Within optB86b-vdW on r2SCAN geometries, dissolved W in ZrN in Fm-3m (rich limits set by the pure elements or spontaneous vacancies, ignoring other compounds) (remark: the same calculation in r2SCAN missed its lab check) is found to have an equilibrium activation energy of diffusion by Zr vacancies, from its most stable site (Zr-rich) of 6.61 eV and an equilibrium activation energy of diffusion by Zr vacancies, from its most stable site (N-rich) of 3.79 eV.